formula & symmetry & system & method & remark & result \\
\hline
nickel diarsenide & - & (001)-cut slab, thickness ~9 Å, Fe replacing the outermost Ni atoms & DFT (PBEsol) & - & density of electronic states g(E) within roughly 0.2 eV on either side of the Fermi level 0.563 states/eV per atom; spin polarization ratio near the Fermi energy -6.45 %; highest spin moment of any atom 1.293 μB \\
In3NP2 & P3m1 & - & PET-OMAD-S (machine-learned potential) & - & formation enthalpy 0.01 eV atom⁻¹ \\
ordered Hf0.5Ti0.5SiO4 & I-4m2, no. 119 & - & MACE-MPA-0 (machine-learned potential) & - & V/N 10.5 Å³ per atom \\
ordered In0.5Ga0.5S0.75Se0.25 & P3m1, no. 156 & at a (0001) biaxial strain of +1.5% & PBE+D3(BJ) & - & theoretical widest DOS gap near the Fermi level EF 0.610 eV; theoretical energy gap between occupied and unoccupied states 0.610 eV \\
PdNi4 & R-3m & (10-11) surface, 6.7 Å film & DFT (PBE) & - & net magnetization 0.63 Bohr magnetons per atom \\
Cr3Ge & Pm-3n, no. 223 & neutral chromium vacancy, 32-atom supercell, Cr-rich conditions & DFT (PBEsol) & - & E_form 1.94 eV \\
ordered YAl0.5In2.5 & I4/mmm, no. 139 & - & r2SCAN meta-GGA & - & shear sound speed (polycrystalline) 2.113 km s⁻¹; Debye temperature from elastic constants 244.3 K \\
MoNbB4 & Pmmm, no. 47 & substitutional oxygen on the boron site (site 1 of 2), 1-in-16 replacement & DFT (PBEsol) & - & substitution energy 0.17 eV \\
AlGaInAs3 & P3m1, no. 156 & (11-20) surface, 8.3 Å slab & rVV10 & - & electron affinity χ 4.04 eV \\
InKS2 & R-3m, no. 166 & (11-20) surface, 5.9 Å slab & r2SCAN meta-GGA & - & specific surface energy 0.44 J m⁻² \\
ordered Sn0.5Ge0.5Se0.75Te0.25 & Pm, no. 6 & two-dimensional (2D) nanosheet, 2L & rev-vdW-DF2 & doubtful & electron affinity χ 3.97 eV \\
PbCdSeTe & R3m & (11-20) surface, 4.4 Å film & DFT (PBE) & - & electron affinity χ 3.22 eV \\
Ta2WMoP4 & Amm2 & neutral P vacancy (next to 1 Mo, 4 Ta and 1 W), 24-atom cell, from the pure elements & DFT (PBE) & doubtful: it includes the strain energy of another functional's geometry & E_form 3.80 eV \\
ordered GaP0.5Sb0.5 & P3m1, no. 156 & substitutional tin on the antimony site, 1-in-9 replacement & DFT (PBEsol) & - & substitution energy 0.44 eV \\
BN & F-43m & (110) surface, 10.2 Å film & vdW-DF-cx & - & ionization potential 6.76 eV \\
FeTeS & P2_1/c, no. 14 & (010) surface, 11.8 Å slab & DFT (PBE) & doubtful & density of electronic states g(E) within roughly 0.2 eV on either side of the Fermi level 0.663 states/eV per atom \\
dhcp cobalt & - & (10-10) surface, 8.6 Å slab & RPBE & - & net magnetization 1.72 Bohr magnetons per atom \\
tungsten phosphide & P-6m2, no. 187 & (11-20) surface, 8.0 Å slab & DFT (PBEsol) & - & mean NN distance 2.415 Å; slab thickness between the outermost nuclei 6.796 Å; smallest interatomic separation 2.376 Å \\
ZrGeTe & P4/nmm, no. 129 & (100) surface, 15.5 Å slab & SevenNet-0 (machine-learned potential) & - & specific surface energy 1.01 J m⁻² \\
BiTlSeTe & R3m, no. 160 & (11-20) surface, 6.5 Å slab & DFT-LDA & - & ionization potential 4.52 eV \\
Co2SrAs2 & I4/mmm, no. 139 & neutral cobalt vacancy, 25-atom supercell, elemental reference states & DFT (PBE) & doubtful: it includes the strain energy of another functional's geometry & E_form 0.09 eV \\
ZnCd5S5Se & P2, no. 3 & substitutional arsenic on the sulfur site (site 2 of 3), 1-in-10 replacement & r2SCAN meta-GGA & doubtful & net spin magnetic moment per cell 0.333 μB; highest spin moment of any atom 0.082 μB \\
TaMoS4 & P-6m2, no. 187 & neutral sulfur vacancy (next to 3 Mo), cell size N_atoms = 24 & DFT (PBE) & - & density of electronic states g(E) within roughly 0.4 eV on either side of the Fermi level 0.443 states/eV per atom \\
vanadium mononitride & - & (11-20)-cut slab, thickness ~8 Å, W replacing the outermost V atoms & DFT (PBEsol) & doubtful & density of electronic states g(E) within roughly 0.2 eV on either side of the Fermi level 0.440 states/eV per atom \\
ordered Cd0.25Hg0.75S0.125Se0.125Te0.75 & Pm, no. 6 & - & AM05 & doubtful: it includes the strain energy of another functional's geometry & formation enthalpy -0.24 eV atom⁻¹ \\
ordered Zr0.25Ti1.75N & Amm2, no. 38 & (010) surface, 3.5 Å slab & revPBE & - & density of electronic states g(E) within roughly 0.2 eV on either side of the Fermi level 0.843 states/eV per atom \\
Ni2Fe2Mn & I4mm, no. 107 & - & MEAM (force field) & - & VRH shear modulus G 56.62 GPa; E_VRH 152.7 GPa; elastic tensor component C11 281.5 GPa; elastic tensor component C12 84.85 GPa; elastic tensor component C13 139.8 GPa; elastic tensor component C33 220.0 GPa \\
ordered Sn0.25Si0.75 & P-6m2, no. 187 & neutral silicon vacancy (next to 1 Si and 3 Sn), cell size N_atoms = 32 & r2SCAN meta-GGA & - & mean outward displacement of first-shell atoms from the defect site -0.268 Å; maximum host-atom displacement Δr_max 0.404 Å \\
Al6Zr10O & P-31m, no. 162 & neutral zirconium vacancy (site 2 of 3), 34-atom supercell, elemental reference states & r2SCAN meta-GGA & doubtful: it includes the strain energy of another functional's geometry & E_form 2.74 eV \\
Ge2Si & P-1 & - & r2SCAN meta-GGA & - & a-axis lattice constant 3.954 Å; b-axis lattice constant 6.836 Å; cell length c 10.45 Å \\
Fe2Mn & Fmmm, no. 69 & (001) surface, 17.8 Å slab & DFT (PBEsol) & - & density of electronic states g(E) within roughly 0.2 eV on either side of the Fermi level 1.236 states/eV per atom; spin polarization ratio near the Fermi energy 35.50 %; highest spin moment of any atom 2.202 μB \\
PtTiSe2Te2 & Pm, no. 6 & neutral selenium vacancy (next to 1 Pt and 2 Ti), 24-atom supercell, elemental reference states & rev-vdW-DF2 & doubtful: it includes the strain energy of another functional's geometry & E_form 2.34 eV \\